[r2SCAN+rVV10] α-AlF3(01-12) at its fivefold site, ligand transfer F* + AlCl(CH3)2 → Cl* + AlF(CH3)2, which hands Cl to a top Al atom (originally bonded to 5 F; already with 1 Cl in place of as many F), 1.92 nm² cell (remark: this method missed its lab check on barriers; a lower path may exist; other bonds change too; the products lie above the transition state; the saddle covers only part of the step; the saddle may be that of another motion): activation barrier (from the start of the path) = 0.04 eV, transition-state energy (relative to the separated reactants) = -1.39 eV
[RPBE//r2SCAN+rVV10] AlSb(110) surface without adsorbates, reaction SiH4(g) → SiH3* + H* (dissociative adsorption; SiH3 goes to the Sb atom and H to the Al atom) at two bonded surface atoms (bare Al and bare Sb), 1.61 nm² supercell (remark: r2SCAN+rVV10 missed its lab check on barriers): activation barrier (from the adsorbed state) = 1.03 eV, transition-state energy (relative to the separated reactants) = 1.07 eV, reverse barrier = 1.13 eV, overall barrier (largest rise from any state to a later one) = 1.07 eV
[HSE06-D3(BJ)//r2SCAN+rVV10] α-cristobalite SiO2(101) surface with 4.9 single silanol groups/nm², reaction O-SnMe(NMe2)2* + NH3 → O-SnMe(NH2)(NMe2)* + HNMe2 (co-reactant's ligand exchange; following O-H* + SnMe(NMe2)3 → O-SnMe(NMe2)2* + HNMe2; the grafted Sn is bonded to one O of the surface), cell area 1.63 nm² (remark: r2SCAN+rVV10 missed its lab check on barriers; a barrierless path may exist): activation barrier (from the adsorbed state) = 0.50 eV, transition-state energy (relative to the separated reactants) = -0.15 eV, reverse barrier (from the adsorbed products) = 0.69 eV, overall barrier (largest rise from any state to a later one, desorption included) = 0.83 eV
[ωB97M-V//r2SCAN+rVV10] Cl-covered GaN(0001) having three Cl atoms for each four uppermost Ga, ligand transfer Cl* + HCOOH → HCOO* + HCl, which hands HCOO to a top Ga atom (originally bonded to 3 N and 2 Cl), 1.05 nm² supercell (remark: r2SCAN+rVV10 missed its lab check on barriers; a higher saddle may lie on the way; the polar slab has an unscreened field): activation barrier (from the adsorbed state) = 1.41 eV, transition-state energy (relative to the separated reactants) = 0.54 eV
[RPBE//r2SCAN+rVV10] Ge(110) surface with all other surface sites capped by H, reaction Br* + H* → HBr(g) (recombinative desorption) at two top atoms that face each other across a trough (Ge-Br and Sn-H), 1.36 nm² supercell (remark: r2SCAN+rVV10 missed its lab check on barriers; no saddle was found): activation barrier = 1.53 eV, overall barrier (largest rise from any state to a later one, desorption included) = 1.57 eV
[rev-vdW-DF2//r2SCAN+rVV10] TiN(111) terminated by a full O layer occupying the next N lattice sites, with one O in three bearing H, reaction O-H* + ZnEt2 → O-ZnEt* + C2H6 (first ligand exchange), 0.93 nm² supercell (remark: r2SCAN+rVV10 missed its lab check on barriers): activation barrier (from the adsorbed state) = 0.17 eV, transition-state energy (relative to the separated reactants) = -0.39 eV, reverse barrier (from the adsorbed products) = 1.48 eV, overall barrier (largest rise from any state to a later one, desorption included) = 0.28 eV
[HSE06-D3(BJ)//r2SCAN+rVV10] clean InAs(001)(2×4)-β2, reaction AsH2C(CH3)3(g) → AsHC(CH3)3* + H* (dissociative adsorption) at the two atoms of one dimer (bare As and bare As), at a top dimer, A_cell = 2.96 nm² (remark: r2SCAN+rVV10 missed its lab check on barriers; the adsorbed state is at another site): activation barrier (from the adsorbed state) = 1.59 eV
[rev-vdW-DF2//r2SCAN+rVV10] 2×1-reconstructed Si(001) with rebonded SB steps, otherwise H-terminated, reaction SiH3Cl(g) → SiH2Cl* + H* (dissociative adsorption) at the two atoms of the upper terrace's last dimer (bare Si and bare Si), 4.73 nm² supercell (remark: r2SCAN+rVV10 missed its lab check on barriers): activation barrier (from the adsorbed state) = 0.30 eV, transition-state energy (relative to the separated reactants) = -0.01 eV, reverse barrier = 2.09 eV, overall barrier (largest rise from any state to a later one) = 0.30 eV
[r2SCAN+rVV10] (2×1)-reconstructed Si0.5Ge0.5(100) surface with each dimer atom terminated by one fluorine atom, etch step F2(g) → F (on a further Ge and a further Si) + F (on the site's neighbour Si), with the surface's Ge-Si parted (the first reaction of F2 near the Ge-Si back bond of (*Ge)(*Si)(*SiF)GeF), at a site with one Ge that starts bonded to F at 1.75, Si at 2.40, Si at 2.47 and Ge at 2.44 Å, 1.22 nm² cell (remark: this method missed its lab check on barriers; another bond may react more easily; one random arrangement of the alloy; the saddle may be that of another motion): activation barrier (from the adsorbed state) = 0.07 eV, transition-state energy (relative to the separated reactants) = -0.16 eV, reverse barrier = 6.55 eV, overall barrier (largest rise from any state to a later one) = 0.07 eV
[r2SCAN+rVV10] clean (110)-oriented GaP surface, reaction H2Se(g) → SeH* + H* (dissociative adsorption; SeH goes to the Ga atom and H to the P atom) at two bonded surface atoms (bare Ga and bare P), cell area 1.25 nm² (remark: this method missed its lab check on barriers): activation barrier (from the adsorbed state) = 0.69 eV, transition-state energy (relative to the separated reactants) = -0.30 eV, reverse barrier = 1.11 eV
[rev-vdW-DF2//r2SCAN+rVV10] clean (10-10)-oriented AlN surface, reaction AlCl3(g) → AlCl2* + Cl* (dissociative adsorption; AlCl2 goes to the N atom and Cl to the Al atom) at two top atoms that face each other across a trough (bare Al and bare N), cell area 1.23 nm² (remark: r2SCAN+rVV10 missed its lab check on barriers): activation barrier (from the adsorbed state) = 0.19 eV, transition-state energy (relative to the separated reactants) = -3.90 eV, reverse barrier = 0.02 eV
[RPBE//r2SCAN+rVV10] bare In0.5Ga0.5As(110), etch step *GaBr + HBr(g) → *GaBr-Br + H (on 1 As), where Br is shared with Ga (HBr splitting its H-Br bond; once the site has reacted with 1 HBr), 1.46 nm² cell (remark: not checked against measurements; a barrierless path may exist; a higher saddle may lie on the way; the alloy is an ordered stand-in; the molecule first splits at other atoms; the saddle covers only a later part of the step): activation barrier (from the start of the path) = 0.69 eV, transition-state energy (relative to the separated reactants) = -0.10 eV
[rev-vdW-DF2//r2SCAN+rVV10] OH-covered bixbyite In2O3(111), bridging OH site density 3.4 per nm², reaction O-InMe2* + O3 → O-InMe(OOOMe)* (oxidant's insertion; following O-H* + InMe3 → O-InMe2* + CH4; the grafted In is bonded to one O and one OH of the surface), 1.78 nm² supercell (remark: not checked against measurements; a barrierless path may exist; one determinant describes ozone poorly; the saddle may be that of another motion; the surface has already gained unpaired spins): activation barrier (from the adsorbed state) = 0.11 eV
[RPBE//r2SCAN+rVV10] clean Ge(111)-2×2 with adatoms, reaction AlCl3(g) → AlCl2* + Cl* (dissociative adsorption; AlCl2 goes to the Ge rest atom and Cl to the Ge adatom) at an adatom and the nearest rest atom (bare Ge and bare Ge), 1.66 nm² cell (remark: r2SCAN+rVV10 missed its lab check on barriers; the saddle may be that of another motion): activation barrier (from the adsorbed state) = 0.69 eV, transition-state energy (relative to the separated reactants) = -0.02 eV, reverse barrier = 0.01 eV
[HSE06-D3(BJ)//r2SCAN+rVV10 with a CCSD(T) cluster correction] (10-10) surface of β-Si3N4 terminated by NH2 (4.5 nm⁻²) and NH (4.5 nm⁻²), etch step (*N)SiF3 + H2O(g) → *NH + SiF3(OH)(g) (H2O breaking the last Si-N back bond; once the site has reacted with 2 HF; the site also has a dative bond to *NH2), cell area 1.32 nm² (remark: r2SCAN+rVV10 missed its lab check on barriers; a higher saddle may lie on the way): activation barrier (from the adsorbed state) = 0.94 eV, transition-state energy (relative to the separated reactants) = 0.34 eV
[r2SCAN on r2SCAN+rVV10 geometries] amorphous MgAl2O4, reaction Al-O + HF → Al-F + H-O of one molecule with one Al-O bond, at one 1.76 Å bond picked for a low transition state, with the attacked Al bonded to 4 O, and the leaving O to 2 Al and 1 Mg at angles of 109° and 151° to the bond (remark: barely checked against measurements; a learned potential made the glass; other bonds change too; probably about 0.2 eV too low, to judge by coupled cluster on molecules; the search is unsure in glasses with a metal; includes the molecule's move from another atom, where it may react more easily; the attacked bond doesn't fully break; a higher saddle may lie on the way): activation barrier (from the molecule's lowest state beside the bond) = 0.11 eV
[rev-vdW-DF2//r2SCAN+rVV10] (100) surface of HfF4, ligand transfer F* + SnCl4 → Cl* + SnFCl3, which hands Cl to a top Hf atom (originally bonded to 6 F), 1.52 nm² supercell (remark: r2SCAN+rVV10 missed its lab check on barriers; a higher saddle may lie on the way): activation barrier (from the adsorbed state) = 0.47 eV, transition-state energy (relative to the separated reactants) = -0.01 eV, reverse barrier (from the adsorbed products) = 0.06 eV, overall barrier (largest rise from any state to a later one, desorption included) = 1.07 eV
[RPBE//r2SCAN+rVV10] Ru(0001), with a quarter layer of O in hcp hollows (2×2), reaction InMe3 → InMe2* + Me* (dissociative adsorption), 1.01 nm² cell (remark: r2SCAN+rVV10 missed its lab check on barriers; a barrierless path may exist; a higher saddle may lie on the way; the saddle covers only a later part of the step; the saddle may be that of another motion): activation barrier (from the start of the path) = -0.06 eV, transition-state energy (relative to the separated reactants) = 0.16 eV, overall barrier (largest rise from any state to a later one) = 0.44 eV
[r2SCAN+rVV10] MgSiO3 (amorphous), reaction Si-O + HBr → Si-Br + H-O of one molecule with one Si-O bond, one reaction site chosen for a low transition state: 1.64 Å bond, attacked Si 4-fold coordinated by O, leaving O linked to 2 Si and 1 Mg, making angles of 124° and 130° with the bond (remark: barely checked against measurements; a learned potential made the glass; other bonds change too; probably about 0.2 eV too low, to judge by coupled cluster on molecules; the search is unsure in glasses with a metal; includes the molecule's move from another atom, where it may react more easily): activation barrier (from the molecule's lowest state beside the bond) = 0.96 eV
[HSE06-D3(BJ)//r2SCAN+rVV10] amorphous HfO2 with 6.7 × 10¹⁴ OH groups/cm², reaction O-H* + AlMe2Cl → O-AlMeCl* + CH4 (first ligand exchange), cell area 1.19 nm² (remark: r2SCAN+rVV10 missed its lab check on barriers; one patch of a glass that a learned potential made; other bonds change too): activation barrier (from the adsorbed state) = 0.73 eV, transition-state energy (relative to the separated reactants) = -1.47 eV, reverse barrier (from the adsorbed products) = 2.14 eV
[PBE0-D3(BJ) on r2SCAN+rVV10 geometries] a-Si:H supercell of composition H12Si108 (hydrogen atomic fraction 10%), reaction Si-Si + HBr → Si-Br + H-Si of one molecule with one Si-Si bond, chosen typical bond 2.29 Å, attacked Si 1×H + 3×Si, leaving Si 4×Si at 103°, 113°, 123° to the bond (remark: barely checked against measurements; a learned potential made the glass; probably about 0.2 eV too low, to judge by coupled cluster on molecules; next to no barrier is left with zero-point energy; the attacked bond doesn't fully break): activation barrier (from the molecule's lowest state beside the bond) = 0.11 eV
[r2SCAN+rVV10] (2×2) N-adatom reconstruction of InN(0001) (otherwise H-covered), reaction C2H5* + H* → C2H6(g) (recombinative desorption) at an adatom and the nearest rest atom (N-C2H5 and In-H), 1.30 nm² supercell (remark: this method missed its lab check on barriers): activation barrier = 3.83 eV, reverse barrier (from the adsorbed products) = 2.40 eV
[RPBE//r2SCAN+rVV10] bare Cu(100) surface, reaction MoCl5 → MoCl4* + Cl* (dissociative adsorption), 1.01 nm² supercell (remark: r2SCAN+rVV10 missed its lab check on barriers; the saddle may be that of another motion): activation barrier (from the adsorbed state) = 0.20 eV, transition-state energy (relative to the separated reactants) = -1.30 eV, reverse barrier = 0.31 eV
[rev-vdW-DF2//r2SCAN+rVV10] otherwise H-terminated 3C-SiC(001)-(2×1) surface, reaction H(g) + CH3* → CH4(g) (abstraction by a radical) at a surface Si atom, H bonded to a neighbouring Si, A = 1.52 nm² per cell (remark: r2SCAN+rVV10 missed its lab check on barriers; a higher saddle may lie on the way; the surface has already gained unpaired spins): activation barrier (from the adsorbed state) = 1.27 eV